PbLaBiZrO₆ (space group No. 146) by SevenNet-0 (machine-learned potential) -> lowest zone-center optical phonon frequency (negative if imaginary) 68.43 1/cm
hcp ruthenium, +0.8% (0001) biaxial strain by r²SCAN -> lowest zone-center optical phonon frequency (negative if imaginary) 198.5 1/cm